{"formula": "antipolar orthorhombic (Pbca) ZrO2 with Ge on 6.25% of the cation sites", "case": "clamped to the polar phase's (111) plane at +2% biaxial strain, in its own lowest orientation, one quasi-random Zr30Ge2O64 cell", "xc": "HSE06 on r²SCAN+rVV10 geometries", "remark": "not checked against measurements; the polar phase is strongly distorted", "HOMO offset relative to the polar Pca2_1 film, with levels aligned at the anions [eV]": 0.07, "conduction band minimum relative to that of the polar Pca21 film (aligned at the anions) [eV]": -0.57}
{"formula": "tetragonal (P42/nmc) Hf0.5Zr0.5O2 with Ti on 6.25% of the cation sites", "case": "clamped to the polar phase's (001) plane at -1% biaxial strain, in its own lowest orientation, one quasi-random Hf15Zr15Ti2O64 cell", "xc": "HSE06 on r²SCAN+rVV10 geometries", "remark": "not checked against measurements", "HOMO offset relative to the polar Pca2_1 film, with levels aligned at the anions [eV]": -0.13, "conduction band minimum relative to that of the polar Pca21 film (aligned at the anions) [eV]": 0.31}
{"formula": "calcium-doped ZrO2 in the polar Pca2_1 phase, Ca on 3.12% of cation sites with compensating V_O on 1.56% of O sites", "case": "coherent with the (001) plane of the polar phase at -1% biaxial strain, in its own most stable orientation, one SQS supercell (Zr31CaO63)", "xc": "HSE06 on r²SCAN+rVV10 geometries", "remark": "not checked against measurements", "HOMO offset relative to the polar Pca2_1 film, with levels aligned at the anions [eV]": 0.00, "conduction band minimum relative to that of the polar Pca21 film (aligned at the anions) [eV]": 0.00}
{"formula": "polar orthorhombic (Pca21) ZrO2", "case": "epitaxial constraint: polar phase (001), biaxial strain -2%, orientation chosen by lowest energy for this phase", "xc": "HSE06 on r²SCAN+rVV10 geometries", "remark": "not checked against measurements", "HOMO offset relative to the polar Pca2_1 film, with levels aligned at the anions [eV]": -0.03, "conduction band minimum relative to that of the polar Pca21 film (aligned at the anions) [eV]": -0.11}
{"formula": "monoclinic P21/c HfO2 with 3.12% cation-site Mg doping and 1.56% of O sites vacant for charge compensation", "case": "coherent with the (111) plane of the polar phase at 0% biaxial strain, in its own most stable orientation, one SQS supercell (Hf31MgO63)", "xc": "HSE06 on r²SCAN+rVV10 geometries", "remark": "not checked against measurements; the monoclinic phase is strongly distorted", "HOMO offset relative to the polar Pca2_1 film, with levels aligned at the anions [eV]": -0.08, "conduction band minimum relative to that of the polar Pca21 film (aligned at the anions) [eV]": 0.16}
{"formula": "Sr-substituted Pbca HfO2 (antipolar orthorhombic), Sr/(all cations) = 3.12%, compensating O vacancy site fraction = 1.56%", "case": "coherent with the (001) plane of the polar phase at -3% biaxial strain, in its own most stable orientation, one SQS supercell (Hf31SrO63)", "xc": "HSE06 on r²SCAN+rVV10 geometries", "remark": "not checked against measurements", "HOMO offset relative to the polar Pca2_1 film, with levels aligned at the anions [eV]": -0.15, "conduction band minimum relative to that of the polar Pca21 film (aligned at the anions) [eV]": 0.33}
{"formula": "tetragonal P42/nmc Hf0.5Zr0.5O2 with Sc substituting 6.25% of the cation sites and charge-compensating vacancies on 1.56% of the O sites", "case": "coherent with the (111) plane of the polar phase at -2% biaxial strain, in its own most stable orientation, one SQS supercell (Hf15Zr15Sc2O63)", "xc": "HSE06 on r²SCAN+rVV10 geometries", "remark": "not checked against measurements; the tetragonal cell is distorted, and is tetragonal only on average", "HOMO offset relative to the polar Pca2_1 film, with levels aligned at the anions [eV]": -0.07, "conduction band minimum relative to that of the polar Pca21 film (aligned at the anions) [eV]": 0.41}
{"formula": "La-substituted Pbca Hf0.5Zr0.5O2 (antipolar orthorhombic), La/(all cations) = 6.25%, compensating O vacancy site fraction = 1.56%", "case": "coherent with the (001) plane of the polar phase at -2% biaxial strain, in its own most stable orientation, one SQS supercell (Hf15Zr15La2O63)", "xc": "HSE06 on r²SCAN+rVV10 geometries", "remark": "not checked against measurements", "HOMO offset relative to the polar Pca2_1 film, with levels aligned at the anions [eV]": -0.07, "conduction band minimum relative to that of the polar Pca21 film (aligned at the anions) [eV]": -0.05}
{"formula": "polar orthorhombic (Pca21) HfO2", "case": "clamped to the polar phase's (011) plane at -2% biaxial strain, in its own lowest orientation", "xc": "HSE06 on r²SCAN+rVV10 geometries", "remark": "not checked against measurements", "HOMO offset relative to the polar Pca2_1 film, with levels aligned at the anions [eV]": 0.00, "conduction band minimum relative to that of the polar Pca21 film (aligned at the anions) [eV]": 0.00}
{"formula": "Y-substituted Pbca Hf0.5Zr0.5O2 (antipolar orthorhombic), Y/(all cations) = 6.25%, compensating O vacancy site fraction = 1.56%", "case": "coherent with the (111) plane of the polar phase at +2% biaxial strain, in its own most stable orientation, one SQS supercell (Hf15Zr15Y2O63)", "xc": "HSE06 on r²SCAN+rVV10 geometries", "remark": "not checked against measurements", "HOMO offset relative to the polar Pca2_1 film, with levels aligned at the anions [eV]": -0.07, "conduction band minimum relative to that of the polar Pca21 film (aligned at the anions) [eV]": 0.15}
{"formula": "HfO2 + 6.25 at.% Si (cation basis), orthorhombic Pbca, antipolar", "case": "coherent with the (111) plane of the polar phase at -1% biaxial strain, in its own most stable orientation, one SQS supercell (Hf30Si2O64)", "xc": "HSE06 on r²SCAN+rVV10 geometries", "remark": "not checked against measurements", "HOMO offset relative to the polar Pca2_1 film, with levels aligned at the anions [eV]": 0.10, "conduction band minimum relative to that of the polar Pca21 film (aligned at the anions) [eV]": -0.36}
{"formula": "Ge-substituted Pca2₁ Hf0.5Zr0.5O2, 6.25% of cation sites", "case": "coherent with the (111) plane of the polar phase at -1% biaxial strain, in its own most stable orientation, one SQS supercell (Hf15Zr15Ge2O64)", "xc": "HSE06 on r²SCAN+rVV10 geometries", "remark": "not checked against measurements", "HOMO offset relative to the polar Pca2_1 film, with levels aligned at the anions [eV]": 0.00, "conduction band minimum relative to that of the polar Pca21 film (aligned at the anions) [eV]": 0.00}
{"formula": "barium-doped ZrO2 in the polar Pca2_1 phase, Ba on 3.12% of cation sites with compensating V_O on 1.56% of O sites", "case": "coherent with the (111) plane of the polar phase at 0% biaxial strain, in its own most stable orientation, one SQS supercell (Zr31BaO63)", "xc": "HSE06 on r²SCAN+rVV10 geometries", "remark": "not checked against measurements", "HOMO offset relative to the polar Pca2_1 film, with levels aligned at the anions [eV]": 0.00, "conduction band minimum relative to that of the polar Pca21 film (aligned at the anions) [eV]": 0.00}
{"formula": "monoclinic (P21/c) ZrO2 with Gd on 6.25% of the cation sites and compensating vacancies on 1.56% of the O sites", "case": "clamped to the polar phase's (001) plane at +2% biaxial strain, in its own lowest orientation, one quasi-random Zr30Gd2O63 cell", "xc": "HSE06 on r²SCAN+rVV10 geometries", "remark": "not checked against measurements; 4f levels left out", "HOMO offset relative to the polar Pca2_1 film, with levels aligned at the anions [eV]": 0.07, "conduction band minimum relative to that of the polar Pca21 film (aligned at the anions) [eV]": 0.26}
{"formula": "aluminum-doped ZrO2 in the polar Pca2_1 phase, Al on 6.25% of cation sites with compensating V_O on 1.56% of O sites", "case": "coherent with the (001) plane of the polar phase at -3% biaxial strain, in its own most stable orientation, one SQS supercell (Zr30Al2O63)", "xc": "HSE06 on r²SCAN+rVV10 geometries", "remark": "not checked against measurements", "HOMO offset relative to the polar Pca2_1 film, with levels aligned at the anions [eV]": -0.18, "conduction band minimum relative to that of the polar Pca21 film (aligned at the anions) [eV]": -0.24}
{"formula": "antipolar orthorhombic (Pbca) ZrO2 with Ti on 6.25% of the cation sites", "case": "clamped to the polar phase's (001) plane at -2% biaxial strain, in its own lowest orientation, one quasi-random Zr30Ti2O64 cell", "xc": "HSE06 on r²SCAN+rVV10 geometries", "remark": "not checked against measurements", "HOMO offset relative to the polar Pca2_1 film, with levels aligned at the anions [eV]": -0.12, "conduction band minimum relative to that of the polar Pca21 film (aligned at the anions) [eV]": -0.23}
{"formula": "monoclinic P21/c HfO2 with 6.25% cation-site Al doping and 1.56% of O sites vacant for charge compensation", "case": "coherent with the (001) plane of the polar phase at +1% biaxial strain, in its own most stable orientation, one SQS supercell (Hf30Al2O63)", "xc": "HSE06 on r²SCAN+rVV10 geometries", "remark": "not checked against measurements", "HOMO offset relative to the polar Pca2_1 film, with levels aligned at the anions [eV]": 0.15, "conduction band minimum relative to that of the polar Pca21 film (aligned at the anions) [eV]": 0.47}
{"formula": "monoclinic P21/c HfO2 with 3.12% cation-site Ba doping and 1.56% of O sites vacant for charge compensation", "case": "coherent with the (111) plane of the polar phase at +3% biaxial strain, in its own most stable orientation, one SQS supercell (Hf31BaO63)", "xc": "HSE06 on r²SCAN+rVV10 geometries", "remark": "not checked against measurements", "HOMO offset relative to the polar Pca2_1 film, with levels aligned at the anions [eV]": -0.01, "conduction band minimum relative to that of the polar Pca21 film (aligned at the anions) [eV]": -0.04}
{"formula": "scandium-doped ZrO2 in the polar Pca2_1 phase, Sc on 6.25% of cation sites with compensating V_O on 1.56% of O sites", "case": "coherent with the (111) plane of the polar phase at -3% biaxial strain, in its own most stable orientation, one SQS supercell (Zr30Sc2O63)", "xc": "HSE06 on r²SCAN+rVV10 geometries", "remark": "not checked against measurements", "HOMO offset relative to the polar Pca2_1 film, with levels aligned at the anions [eV]": 0.00, "conduction band minimum relative to that of the polar Pca21 film (aligned at the anions) [eV]": 0.01}
{"formula": "Ce-substituted Pca2₁ Hf0.5Zr0.5O2, 6.25% of cation sites", "case": "coherent with the (001) plane of the polar phase at -2% biaxial strain, in its own most stable orientation, one SQS supercell (Hf15Zr15Ce2O64)", "xc": "HSE06 on r²SCAN+rVV10 geometries", "remark": "not checked against measurements", "HOMO offset relative to the polar Pca2_1 film, with levels aligned at the anions [eV]": -0.04, "conduction band minimum relative to that of the polar Pca21 film (aligned at the anions) [eV]": -0.14}
{"formula": "P42/nmc tetragonal Hf0.5Zr0.5O2 containing 6.25% silicon on the metal sites", "case": "coherent with the (001) plane of the polar phase at -3% biaxial strain, in its own most stable orientation, one SQS supercell (Hf15Zr15Si2O64)", "xc": "HSE06 on r²SCAN+rVV10 geometries", "remark": "not checked against measurements; the tetragonal cell is distorted, and is tetragonal only on average", "HOMO offset relative to the polar Pca2_1 film, with levels aligned at the anions [eV]": -0.16, "conduction band minimum relative to that of the polar Pca21 film (aligned at the anions) [eV]": 0.02}
{"formula": "tetragonal P42/nmc ZrO2 with Mg substituting 3.12% of the cation sites and charge-compensating vacancies on 1.56% of the O sites", "case": "coherent with the (001) plane of the polar phase at -1% biaxial strain, in its own most stable orientation, one SQS supercell (Zr31MgO63)", "xc": "HSE06 on r²SCAN+rVV10 geometries", "remark": "not checked against measurements", "HOMO offset relative to the polar Pca2_1 film, with levels aligned at the anions [eV]": -0.10, "conduction band minimum relative to that of the polar Pca21 film (aligned at the anions) [eV]": 0.37}
{"formula": "tetragonal (P42/nmc) Hf0.5Zr0.5O2 with Al on 6.25% of the cation sites and compensating vacancies on 1.56% of the O sites", "case": "clamped to the polar phase's (001) plane at -3% biaxial strain, in its own lowest orientation, one quasi-random Hf15Zr15Al2O63 cell", "xc": "HSE06 on r²SCAN+rVV10 geometries", "remark": "not checked against measurements; the tetragonal cell is distorted, and is tetragonal only on average", "HOMO offset relative to the polar Pca2_1 film, with levels aligned at the anions [eV]": -0.22, "conduction band minimum relative to that of the polar Pca21 film (aligned at the anions) [eV]": 0.09}
{"formula": "oxygen-deficient ferroelectric o-phase HfO2 (Pca2_1), uncompensated, O-site vacancy fraction 1.56%", "case": "pseudomorphic to the polar phase's (111) plane biaxially strained by 0%, adopting its own minimum-energy orientation, Hf32O63 cell", "xc": "HSE06 on r²SCAN+rVV10 geometries", "remark": "not checked against measurements", "HOMO offset relative to the polar Pca2_1 film, with levels aligned at the anions [eV]": -0.01, "conduction band minimum relative to that of the polar Pca21 film (aligned at the anions) [eV]": 0.00}
{"formula": "non-polar orthorhombic (Pbcn) HfO2 with uncompensated vacancies on 3.12% of the O sites", "case": "pseudomorphic to the polar phase's (001) plane biaxially strained by 0%, adopting its own minimum-energy orientation, Hf32O62 cell", "xc": "HSE06 on r²SCAN+rVV10 geometries", "remark": "not checked against measurements", "HOMO offset relative to the polar Pca2_1 film, with levels aligned at the anions [eV]": 0.16, "conduction band minimum relative to that of the polar Pca21 film (aligned at the anions) [eV]": -0.05}
{"formula": "Mg-substituted Pbca Hf0.5Zr0.5O2 (antipolar orthorhombic), Mg/(all cations) = 3.12%, compensating O vacancy site fraction = 1.56%", "case": "coherent with the (001) plane of the polar phase at -1% biaxial strain, in its own most stable orientation, one SQS supercell (Zr16Hf15MgO63)", "xc": "HSE06 on r²SCAN+rVV10 geometries", "remark": "not checked against measurements", "HOMO offset relative to the polar Pca2_1 film, with levels aligned at the anions [eV]": -0.12, "conduction band minimum relative to that of the polar Pca21 film (aligned at the anions) [eV]": 0.04}
{"formula": "Ce-substituted Pca2₁ ZrO2, 6.25% of cation sites", "case": "coherent with the (001) plane of the polar phase at +1% biaxial strain, in its own most stable orientation, one SQS supercell (Zr30Ce2O64)", "xc": "HSE06 on r²SCAN+rVV10 geometries", "remark": "not checked against measurements", "HOMO offset relative to the polar Pca2_1 film, with levels aligned at the anions [eV]": -0.01, "conduction band minimum relative to that of the polar Pca21 film (aligned at the anions) [eV]": 0.03}
{"formula": "tetragonal P42/nmc Hf0.5Zr0.5O2 with Ga substituting 6.25% of the cation sites and charge-compensating vacancies on 1.56% of the O sites", "case": "coherent with the (111) plane of the polar phase at -1% biaxial strain, in its own most stable orientation, one SQS supercell (Hf15Zr15Ga2O63)", "xc": "HSE06 on r²SCAN+rVV10 geometries", "remark": "not checked against measurements; the tetragonal cell is distorted, and is tetragonal only on average", "HOMO offset relative to the polar Pca2_1 film, with levels aligned at the anions [eV]": -0.13, "conduction band minimum relative to that of the polar Pca21 film (aligned at the anions) [eV]": 0.43}
{"formula": "Sr-substituted Pbca ZrO2 (antipolar orthorhombic), Sr/(all cations) = 3.12%, compensating O vacancy site fraction = 1.56%", "case": "coherent with the (111) plane of the polar phase at +2% biaxial strain, in its own most stable orientation, one SQS supercell (Zr31SrO63)", "xc": "HSE06 on r²SCAN+rVV10 geometries", "remark": "not checked against measurements", "HOMO offset relative to the polar Pca2_1 film, with levels aligned at the anions [eV]": -0.05, "conduction band minimum relative to that of the polar Pca21 film (aligned at the anions) [eV]": 0.14}